At the LAK on r²SCAN geometries level, a Zn atom (bonded to 3 O; 2.89 Å from the defect) at interstitial H (charge +1; as a hydroxyl; nearest metals Zn at 2.6 Å, In at 2.6 Å, In at 2.7 Å, Zn at 2.9 Å and Zn at 3.1 Å) in amorphous InGaZnO4 of low density (5.24 g/cm³) (remark: such values missed their lab check; a learned potential made the glass) shows a ⁶⁷Zn quadrupole coupling constant (C_Q) of 51.2 MHz.